Simulation summary

Calculations on Nb2Si3C5 (space group Imm2) with LDA yield an electronic DOS in a window of about ±0.4 eV centered on the Fermi energy of 0.490 states/eV per atom.
Calculations on Ag2Cr3SeS5Te (space group P3) with PBEsol yield an electronic DOS in a window of about ±0.4 eV centered on the Fermi energy of 0.445 states/eV per atom, a spin polarization around the Fermi energy of 70.97 % and a maximum site-projected spin moment of 0.695 μ_B.
Calculations on a neutral native antimony interstitial in PtBaSb (space group P-6m2) (supercell size: 24 atoms) with r2SCAN yield an electronic DOS in a window of about ±0.4 eV centered on the Fermi energy of 0.386 states/eV per atom.
With r²SCAN+D3(BJ), we obtain for TaMoS3Se (space group P3m1) an electronic DOS in a window of about ±0.4 eV centered on the Fermi energy of 0.324 states/eV per atom.
With PW91, we obtain for Bi substituting for Nb in a sheet of NbSSe (25% Bi) an electronic DOS in a window of about ±0.4 eV centered on the Fermi energy of 0.408 states/eV per atom.
Calculations on a substitutional carbon impurity at the nitrogen site in ZrHfN (space group Pmn21) (12.5% C doping) with PBE yield an electronic DOS in a window of about ±0.4 eV centered on the Fermi energy of 0.478 states/eV per atom.
With r2SCAN, we obtain for a neutral tin-on-zirconium antisite defect in A15 SnZr3 (supercell size: 32 atoms) an electronic DOS in a window of about ±0.4 eV centered on the Fermi energy of 1.101 states/eV per atom.
Calculations on a substitutional oxygen impurity at the nitrogen site (next to 3 Sc and 3 Y) in Sc2YN3 (space group P-3m1) (1/12 substitution) with LDA yield an electronic DOS in a window of about ±0.4 eV centered on the Fermi energy of 0.087 states/eV per atom.
With PBE, we obtain for a substitutional boron impurity at the carbon site in Si2CGe (space group Pmn21) (12.5% B doping) an electronic DOS in a window of about ±0.4 eV centered on the Fermi energy of 0.095 states/eV per atom.
Calculations on a substitutional aluminum impurity at the silicon site in Hf2CSi (space group Pmn21) (1/8 substitution) with PBEsol yield an electronic DOS in a window of about ±0.4 eV centered on the Fermi energy of 0.436 states/eV per atom.
With PBE, we obtain for a neutral indium-on-gallium antisite defect (site 1 of 2) in GaInTe2 (space group P2/m) (supercell size: 24 atoms) an electronic DOS in a window of about ±0.4 eV centered on the Fermi energy of 0.437 states/eV per atom.
With RPBE, we obtain for Ag (space group Fm-3m) an electronic DOS in a window of about ±0.4 eV centered on the Fermi energy of 0.286 states/eV per atom.
Calculations on a two-dimensional (2D) nanosheet of ZrHfS2Te2 with PBEsol yield an electronic DOS in a window of about ±0.4 eV centered on the Fermi energy of 0.175 states/eV per atom.
With PBE+D3(BJ), we obtain for a neutral niobium-on-tungsten antisite defect in NbWS2Se2 (space group P-6m2) (supercell size: 24 atoms) an electronic DOS in a window of about ±0.4 eV centered on the Fermi energy of 0.495 states/eV per atom.
With PBE, we obtain for Fe3Cu (space group Pm-3m) an electronic DOS in a window of about ±0.4 eV centered on the Fermi energy of 0.979 states/eV per atom, a spin polarization around the Fermi energy of 6.75 % and a maximum site-projected spin moment of 2.000 μ_B.
With LDA, we obtain for a substitutional bromine impurity at the selenium site in PdSe2 (palladium diselenide) (space group Pa-3) (1/16 substitution) an electronic DOS in a window of about ±0.4 eV centered on the Fermi energy of 0.553 states/eV per atom.
With PBEsol, we obtain for CoPtO2 (space group R-3m) (remark: doubtful) an electronic DOS in a window of about ±0.4 eV centered on the Fermi energy of 0.275 states/eV per atom.
With r2SCAN, we obtain for a substitutional nickel impurity at the palladium site in Pd2ThSi2 (space group I4/mmm) (1/10 substitution) an electronic DOS in a window of about ±0.4 eV centered on the Fermi energy of 0.459 states/eV per atom.
Calculations on a neutral vacancy on the carbon sublattice (site 1 of 4) in Sn3Si5C4Ge4 (space group P3m1) (supercell size: 48 atoms) with optB88-vdW yield an electronic DOS in a window of about ±0.4 eV centered on the Fermi energy of 0.231 states/eV per atom.
Calculations on a neutral vacancy on the fluorine sublattice in AgPdRb2F6 (space group I4/mmm) (supercell size: 30 atoms) with PBE yield an electronic DOS in a window of about ±0.4 eV centered on the Fermi energy of 0.223 states/eV per atom.
With revPBE+D3(BJ), we obtain for a neutral Ga interstitial in CuPt-ordered Ga2AsSb (space group R3m) (28-atom cell) (remark: doubtful) an electronic DOS in a window of about ±0.4 eV centered on the Fermi energy of 0.118 states/eV per atom.
With PBE, we obtain for Zr3O (space group P6322) an electronic DOS in a window of about ±0.4 eV centered on the Fermi energy of 0.703 states/eV per atom.
With r2SCAN, we obtain for a substitutional antimony impurity at the tellurium site (next to 3 W) in W3TaS6Te2 (space group P3m1) (12.5% Sb doping) (remark: doubtful) an electronic DOS in a window of about ±0.4 eV centered on the Fermi energy of 0.324 states/eV per atom.
Calculations on a neutral vacancy on the boron sublattice in Al2Ru2LaB (space group P4/mmm) (supercell size: 24 atoms) with optB88-vdW yield an electronic DOS in a window of about ±0.4 eV centered on the Fermi energy of 0.535 states/eV per atom.
With MS2, we obtain for a substitutional silver impurity at the aluminum site in AlTaCSi (space group R3m) (25% Ag doping) an electronic DOS in a window of about ±0.4 eV centered on the Fermi energy of 0.280 states/eV per atom.
Calculations on TiHfGeSi3 (space group C2) with r2SCAN yield an electronic DOS in a window of about ±0.4 eV centered on the Fermi energy of 0.316 states/eV per atom.
With PBEsol, we obtain for a neutral aluminum-on-ruthenium antisite defect in AlAgRhRu (space group F-43m) (supercell size: 32 atoms) an electronic DOS in a window of about ±0.4 eV centered on the Fermi energy of 0.947 states/eV per atom.
Calculations on Al (aluminum) with LDA yield an electronic DOS in a window of about ±0.4 eV centered on the Fermi energy of 0.414 states/eV per atom.
Calculations on a substitutional tin impurity at the antimony site in pyrite-type gold diantimonide (12.5% Sn doping) with PBE yield an electronic DOS in a window of about ±0.4 eV centered on the Fermi energy of 0.429 states/eV per atom.
Calculations on a neutral vacancy on the zirconium sublattice in C14 Laves phase Ru2Zr (supercell size: 36 atoms) with r2SCAN yield an electronic DOS in a window of about ±0.4 eV centered on the Fermi energy of 0.984 states/eV per atom.
Calculations on a neutral vacancy on the ruthenium sublattice in Al2CoRu (space group P4/mmm) (supercell size: 32 atoms) with PBEsol yield an electronic DOS in a window of about ±0.4 eV centered on the Fermi energy of 0.605 states/eV per atom.
Calculations on a neutral vacancy on the silicon sublattice (next to 3 Co and 6 Ti) in CoTiSi (space group P31m) (supercell size: 27 atoms) with SCAN yield an electronic DOS in a window of about ±0.4 eV centered on the Fermi energy of 0.590 states/eV per atom.